{"compound": "SrIn₂Bi", "space_group": "Pmmn", "system": "(100) slab, 9.7 Å thick layer", "method": "rev-vdW-DF2", "work function φ [eV]": 3.7}
{"compound": "ε-InSe", "system": "Cl_Se defect (site 1 of 2), 1 of 16 replaced", "method": "rev-vdW-DF2", "remark": "doubtful: the moment doesn't fit the electron count, so bands are partly filled on this k-mesh", "calculated energy separation between the highest filled and lowest empty states [eV]": 0.000}
{"compound": "LaScTl₂Se₄", "space_group": "P2/m", "system": "neutral V_Sc defect, periodic cell with 32 atoms", "method": "r²SCAN", "calculated maximum gap around the Fermi energy [eV]": 1.247, "calculated energy separation between the highest filled and lowest empty states [eV]": 0.000}
{"compound": "ZrNi₆Si₄", "space_group": "P6̄m2", "system": "Ge_Si defect (6-fold site), 12.5% Ge substitution", "method": "r²SCAN", "remark": "doubtful: the average over energy may be far from the value at the Fermi level itself, and can even change the other way", "D(E) averaged from about 0.4 eV below to about 0.4 eV above E_F [states/eV per atom]": 0.482}
{"compound": "RbLiTeCl6", "space_group": "P312", "method": "GGA-PBEsol", "bulk modulus [GPa]": 13}
{"compound": "BaVAsO₆", "space_group": "P312", "system": "(112̄0) slab, 5.0 Å thick layer", "method": "SevenNet-0 (machine-learned potential)", "γ_surf [J m-2]": 0.2}
{"compound": "Ti₄Pd", "space_group": "I4/mmm", "method": "r²SCAN", "D(E) averaged from about 0.4 eV below to about 0.4 eV above E_F [states/eV per atom]": 1.209}
{"compound": "Fe₂CoPd₃", "space_group": "P4/mmm", "system": "(110) slab, 5.6 Å thick layer", "method": "HSE06", "remark": "doubtful: the cells may be in different spin or electronic states, so their differences needn't come from the stated change", "D(E) averaged from about 0.2 eV below to about 0.2 eV above E_F [states/eV per atom]": 0.249, "spin polarization around the Fermi energy [%]": -11.53, "highest spin moment of any atom [Bohr magnetons]": 3.550}
{"compound": "MgY₂S₃", "space_group": "I4/mmm", "system": "(001) slab, 8.2 Å thick layer", "method": "r²SCAN", "D(E) averaged from about 0.2 eV below to about 0.2 eV above E_F [states/eV per atom]": 0.529}
{"compound": "MgSc₃Ru₂", "space_group": "P4/mmm", "system": "(110) slab, 4.5 Å thick layer", "method": "HISS", "calculated VBM–CBM gap [eV]": 0.0}
{"compound": "SnZrO₃", "space_group": "R3̄", "system": "two-dimensional structure, 2 ML", "method": "rVV10", "electron affinity [eV]": 2.8}
{"compound": "TiAgIn", "space_group": "C2/m", "system": "(100) slab, 14.3 Å thick layer", "method": "GGA-PBEsol", "D(E) averaged from about 0.2 eV below to about 0.2 eV above E_F [states/eV per atom]": 0.823, "spin polarization around the Fermi energy [%]": 4.37, "highest spin moment of any atom [Bohr magnetons]": 0.688}
{"compound": "Fe₃S₈", "space_group": "R3̄", "system": "neutral V_S defect (3-fold site), periodic cell with 33 atoms", "method": "HSE06", "remark": "doubtful", "net magnetic moment of the simulation cell (spin only) [Bohr magnetons]": 3.997, "highest spin moment of any atom [Bohr magnetons]": 1.187}
{"compound": "SrV₄O₁₀", "space_group": "P1̄", "system": "Pd_V defect (site 2 of 4), 1 of 8 replaced", "method": "GGA-PBEsol", "remark": "doubtful", "energy of substitution [eV]": 7.2}
{"compound": "NbMoO₅", "space_group": "P4/nmm", "method": "MS0", "calculated VBM–CBM gap [eV]": 0.0}
{"compound": "WVO4", "space_group": "I41md", "method": "HSE06", "D(E) averaged from about 0.4 eV below to about 0.4 eV above E_F [states/eV per atom]": 0.276}